Calculated properties

We ran optB88-vdW on rev-vdW-DF2 geometries on an ordered monolayer of the thiol C4H10S (R-SH → RS* + ½ H2, R = butyl) on adsorbate-free Nb(110) surface (Γ = 3.72 molecules nm⁻², 2/cell) (remark: not checked against measurements; noisy by about 0.05 eV) and found that its Φ_bare is 4.71 eV.
We ran optB88-vdW on rev-vdW-DF2 geometries on an ordered monolayer of the amine C12H27N (R-NH2 → RNH2*, R = dodecyl) on bare θ-TaN(0001), Ta termination (Γ = 5.38 molecules nm⁻², 2/cell) (remark: not checked against measurements; noisy by about 0.05 eV) and found that its Φ_bare is 5.26 eV.